DFT results

r2SCAN meta-GGA run on Ni2Zn3Ge (Fd-3m) finished: single-axis rms displacement u_rms (Ni, 0 K) = 0.042 Å, single-axis rms displacement u_rms (Zn, 0 K) = 0.049 Å, single-axis rms displacement u_rms (Ge, 0 K) = 0.040 Å